First-principles data

Crystal & Space group & Case & Theory & Remark & Result \\
\hline
Na interstitial in a-Ru80P20 & - & relaxed from the largest voids, mean over sites & PBEsol on r2SCAN geometries & not checked against measurements; a learned potential made the glass & solution energy referenced to bulk Na 2.10 eV \\
amorphous In-Zn oxide (In:Zn = 1:1) & - & Zn atom (bonded to 3 O and 1 H; to 4 O without the defect; 1.78 Å from the defect) at an O vacancy with one H 2.2 Å away (charge -1; as H on metal; the missing O was bonded to 2 In and 1 Zn; the metals nearest to the vacant site are In at 1.6 Å, In at 1.8 Å, Zn at 2.3 Å, In at 3.2 Å and In at 3.3 Å) & DFT (r2SCAN) & such values missed their lab check; a learned potential made the glass; the structure isn't a minimum in HSE06; it may ionize in a larger cell; metals trap two of the electrons, and in HSE06 such forms are almost never as stable as charge +1 & ⁶⁷Zn NQCC (C_Q) 29.8 MHz; asymmetry ηQ of the quadrupole coupling tensor 0.62 \\
bare Ir(111) & - & band of the rock of CH3 bonded to Al and Ir (the higher in wavenumber of 2 such; one mode per cell) at the reacting site before the step Cl* + AlMe2* → AlMe2Cl (earlier: AlMe2Cl monomer dissociates at its bond to Cl), 1.0 nm² cell & r2SCAN+rVV10 & such values missed their lab check in r2SCAN+rVV10 & ν̃_harm 784 1/cm; harmonic frequency of the deuterated isotopologue (D replacing H) 592 1/cm \\
a free-standing (111) film of 10 cation layers cut from polar orthorhombic (Pca21) Hf0.5Zr0.5O2 & - & polar axis c, Hf and Zr in alternate planes, with 1 × (OH⁻ added on the positive face and H⁺ added on the negative face) per 45 Å² cell & r2SCAN+rVV10 & not checked against measurements; sensitive to the arrangement of H; the k-mesh can miss a band edge & electron affinity χ of the positively poled surface, referenced to the bulk conduction band minimum 2.62 eV; depth of the bulk conduction band minimum below the vacuum level of the negative polar face 1.67 eV \\
4H-silicon carbide & - & Si-site vanadium next to C-site Cl, 4H polytype, charge +1, spin 3/2, on the quasi-cubic site of C and the quasi-cubic site of Si, about Cs symmetry, nucleus: Cl with 3 Si at 2.24 to 2.55 Å and 1 V at 2.35 Å, part of the defect, 2.35 Å from the atom with the most spin & PBEsol on HSE06 geometries & the isotropic part lacks core polarization; in a test radical the isotropic part was over 25% off the all-electron value & isotropic part of the ³⁵Cl hyperfine interaction 33.3 MHz; axial part b of the chlorine-35 hyperfine interaction (where A∥ = a + 2b) 0.47 MHz \\
sphalerite-type cadmium telluride & - & Te-site P (PTe), charge -1 & DFT (r2SCAN) & - & ⟨q_Bader⟩ over 4 Cd atoms at 2.5 Å from the defect centre 0.60 e; ⟨q_Bader⟩ over 12 Te atoms at 4.6 Å from the defect centre -0.60 e \\
a-InGaZnO (In:Ga:Zn = 4:1:1) & - & In atom (bonded to 6 O at 2.07 to 2.32 Å), defect-free, quenched sample 7 & HSE06 on r2SCAN geometries & such values missed their lab check, which had only other elements; a learned potential made the glass & ¹¹⁵In quadrupole coupling C_Q (eQV_zz/h) 139 MHz \\
surface step Ru(acac)2(CO)2* → Ru(acac)2(CO)* + CO* on a slab of Ru(10-15) carrying 5.9 preadsorbed O atoms per nm² & - & 1.69 nm² cell, acac: acetylacetonate & r2SCAN+rVV10//rev-vdW-DF2 & the same calculation in rev-vdW-DF2 missed its lab check on clean surfaces' barriers; the layer rearranges into a higher form than its reference, and a lower one may exist; the search may have missed a lower arrangement of the layer & activation energy (Ea) relative to the adsorbed reactant state 0.13 eV \\
rutile germania & - & O-site N next to O-site N (NO–NO), charge +1, spin 1/2, about C1 symmetry, nucleus: N with 1 N at 1.44 Å and 2 Ge at 1.92 to 1.93 Å, part of the defect and with the most spin & DD-PBE0 on HSE06 geometries & this charge is never the stable one & ¹⁴N Fermi contact hyperfine constant 38.4 MHz; axial part b of the ¹⁴N hyperfine interaction (A∥ = a_iso + 2b) 37.4 MHz; quadrupolar coupling constant CQ for nitrogen-14 -4.51 MHz; Voronoi spin population of the atom 0.710 electrons \\
Al (aluminum) & Fm-3m, #225 & random distribution of Pd on the Al sublattice, 12.0 per 100 lattice sites & DFT (PBEsol) & - & typical nearest-neighbour Pd–Pd separation 3.03 angstrom; typical distance d(Pd–Al) to the closest Al atom 2.69 angstrom; typical nearest-neighbour Al–Al separation 2.76 angstrom \\
amorphous In-Zn-O with In:Zn = 1:2 & - & O atom (bonded to 1 In and 3 Zn; 2.76 Å from the defect) at an O vacancy holding two H (charge 0; as two H on metals; the missing O was bonded to 2 In and 2 Zn; nearest metals Zn at 1.9 Å, In at 2.4 Å, Zn at 2.6 Å, In at 2.8 Å and Zn at 3.0 Å) & HSE06 on r2SCAN geometries & such values missed their lab check; a learned potential made the glass & ¹⁷O quadrupolar coupling constant C_Q -2.18 MHz \\
clean Ta-terminated θ-TaN(0001) & - & etch step NF3(g) → 2 F (each on 3 Ta) + NF (on 3 Ta) (NF3 breaking its N-F bond), 0.89 nm² cell & r2SCAN+rVV10 & the surface is metastable, as it has a lower form & r(F-N) at the TS, bond broken 1.51 angstrom; lower bound on the imaginary frequency of the transition state 355 1/cm \\
adsorbed H2 reacting with adsorbed I to give adsorbed HI and adsorbed H on Si-terminated HfSi(210) (axes b < c < a) & - & - & harmonic transition-state theory on optB88-vdW//rev-vdW-DF2 & the same calculation in rev-vdW-DF2 missed its lab check on barriers & log10 of the forward rate constant in site⁻¹ s⁻¹ at 200 °C and unit coverages -2.7; log10 of the forward rate constant in site⁻¹ s⁻¹ at 300 °C and unit coverages -0.1; log10 of the forward rate constant in site⁻¹ s⁻¹ at 400 °C and unit coverages 1.7; log10 of the reverse rate coefficient in s⁻¹ per surface site at 300 °C, for unit coverages of the reacting species 11.0 \\
wurtzite AlN & P63mc & interstitial N next to interstitial N, charge +1, C1 symmetry, local vibrational mode: the 2nd highest of 3, shared by the defect's N and N & DFT (r2SCAN) & - & ¹⁴N → ¹⁵N isotope shift of the harmonic frequency with both defect N atoms substituted -31.8 1/cm; harmonic mode shift Δν on ¹⁵N labelling of one ¹⁴N site 1.41 Å away from the defect N -7.2 1/cm \\
amorphous Ga-Zn-O with Ga:Zn = 1:5 & - & O atom (bonded to 1 Ga and 2 Zn; 2.68 Å from the defect) at an O vacancy (charge 0; the missing O was bonded to 4 Zn; nearest metals Zn at 1.5 Å, Zn at 1.7 Å, Zn at 2.4 Å, Zn at 2.9 Å and Zn at 3.0 Å) & DFT (r2SCAN) & not checked against measurements; a learned potential made the glass; includes a lasting rearrangement of the glass; with the core hole its sign may differ & initial-state O 1s binding energy relative to the average for oxygen in the defect-free film -0.36 eV; initial-state O 1s core-level shift (CLS) from the same atom's binding energy in the pristine structure 0.26 eV \\
Si(111) with an on-top H monolayer (one per top Si) plus an additional 3.5 HCl per nm² & - & recoil ejection of SiH3 from the surface, kick along the outward normal to the group SiH3 as a whole, which has 1 Si-Si bond to the surface and whose Si lies 0.89 Å below the highest atom, 1.15 nm² cell at 0 K & DFT (r2SCAN) & Bader's method divides the host's own bonds unreliably & q_Bader of the kicked Si (before the kick) 1.97 e; pre-recoil average Bader net charge of the silicon atoms bonded to it 0.51 e \\
Si-doped t-Hf0.75Zr0.25O2 (P42/nmc, 6.25% Si on cation sites) & - & stress-free, one quasi-random Hf23Zr7Si2O64 cell & DFT (r2SCAN) & not checked against measurements; the tetragonal cell is distorted, and is tetragonal only on average; the cell is held, and may deform if free & direction-averaged optical permittivity 4.70 \\
a-InGaZnO (In:Ga:Zn = 1:4:1) & - & Ga atom (bonded to 5 O; 3.66 Å from the defect) at an O vacancy holding two H (charge 0; as two H on metals; the missing O was bonded to 3 Ga; nearest metals Ga at 2.1 Å, Ga at 2.3 Å, Ga at 2.9 Å, Zn at 3.0 Å and Ga at 3.2 Å) & DFT (r2SCAN) & such values missed their lab check; a learned potential made the glass; includes a lasting rearrangement of the glass & ⁷¹Ga C_Q -11.6 MHz; asymmetry ηQ of the quadrupole coupling tensor 0.47 \\
CCHCHCHCCHCHC* dissociation into CHCHCCHCHC* and CHC* on Pt(111) & - & - & harmonic transition-state theory on optB88-vdW//rev-vdW-DF2 & the same calculation in rev-vdW-DF2 missed its lab check on barriers & lg(k_fwd/s⁻¹) at 200 °C 1.4; lg(k_fwd/s⁻¹) at 300 °C 3.6; lg(k_fwd/s⁻¹) at 400 °C 5.1; log10 of the reverse rate coefficient in s⁻¹ per surface site at 300 °C, for unit coverages of the reacting species 7.7 \\
the product complex of the gas-phase ligand exchange WOF4 + Ga(CH3)3 → WO(CH3)F3 + Ga(CH3)2F & - & singlet & ωB97X-D3(BJ) (ωB97X-V for some structures) & - & entropy relative to the separated reactants at 298 K and 1 bar -166.4 J/(mol K) \\
non-crystalline SiO2 of normal mass density from a bond-switching simulation & - & one NO molecule, at one cell's bottleneck, in a ring of 7 Si and 7 O atoms, centred 2.3 Å from the nearest atom of the undisturbed glass, closest contact N to O 2.52 Å & r2SCAN+rVV10 & the glass is a bond-switching model; the search can miss sites where the gas takes an electron or reacts & length of the diffusive jump over the energy barrier 3.9 angstrom; max net atomic shift over the hop (glass atoms only) 0.3 angstrom; activation energy for that single hop out of the shallower well (coarser computational settings) 0.02 eV; energy barrier for that single jump from its lower-energy side at coarser settings 1.00 eV \\
wurtzite gallium(III) nitride & - & N self-interstitial next to Ga-site Al (N(i)–Al(Ga)), charge +2, C1 symmetry, local vibrational mode: the 2nd highest of 8 & DFT (r2SCAN) & - & squared amplitude of the normalised mass-weighted eigenvector on one N atom at a distance of 1.84 Å from the defect Al 0.38; fractional contribution of the defect's aluminum atom to the kinetic energy of the mode 0.25; squared amplitude of the normalised mass-weighted eigenvector on one N atom at a distance of 1.85 Å from the defect Al 0.18; squared amplitude of the normalised mass-weighted eigenvector on one N atom at a distance of 1.86 Å from the defect Al 0.02; vibration angle of the defect's Al atom with respect to the c-axis 87 deg \\
hydroxylated monoclinic HfO2(-111), with 2.3 terminal OH and 2.3 bridging OH per nm² & - & C atom (bonded to 3 H and C; one of 4 alike) of intact adsorbed SiH2(NEt2)2, coverage 0.57 per nm² & r2SCAN ΔSCF on r2SCAN+rVV10 geometries & not checked against measurements & shift in C 1s core-electron binding energy from that of C bonded to 3 H and C in gas-phase SiH2(NEt2)2 -0.72 eV; initial-state part of the C 1s shift (relative to C bonded to 3 H and C in gaseous SiH2(NEt2)2) 0.32 eV; final-state (screening) part of the C 1s shift (relative to C bonded to 3 H and C in gaseous SiH2(NEt2)2) -1.04 eV \\
Ce-substituted Pca2₁ ZrO2, 12.5% of cation sites & - & (001) film at +2% biaxial strain, one quasi-random Zr28Ce4O64 cell, lowest unconstrained path found for polarization reversal in 32 formula units & DFT (r2SCAN) & not checked against measurements; the path passes a structure below both polar states & barrier height for polarization switching 8.6 meV per formula unit \\